Computed values

Compound  Symmetry  Method  Calculated maximum gap around the Fermi energy [eV]  Calculated HOMO-LUMO gap [eV]  Largest on-site spin moment [μ_B]
GdMnGe2O7  #67  HSE06  3.576  3.576  6.945